First-principles data

Compound, Space group, System, Theory, Result
SrPbTi2O6, #25, under biaxial strain of -2.25% in the (010) plane, GGA-PBEsol, longest center-to-vertex distance in the Sr coordination polyhedron 2.856 Å; relative change in the (010) interplanar spacing 1.524 %
Sr10Ge3Si3, F222, +3% biaxial strain in the (100) plane, GGA-PBEsol, longest center-to-vertex distance in the Sr coordination polyhedron 3.516 Å; relative change in the (100) interplanar spacing -1.266 %
SrTiO3, Amm2, at 4.5 GPa, GGA-PBEsol, longest center-to-vertex distance in the Sr coordination polyhedron 2.741 Å; relative volume change -2.409 %
BaSrZr2O6, #38, "ε_[010] = +0.75%, uniaxial", GGA-PBEsol, longest center-to-vertex distance in the Sr coordination polyhedron 3.178 Å; average transverse strain -0.205 %